Formula  Space group  Theory  Remark  Enthalpy of mixing ΔH<sub>mix</sub> from the Fm-3m end members ZrN and ScN [meV/atom]
ZrScN2  P4/mmm  MS2  doubtful: it includes the strain energy of another functional's geometry  -43.36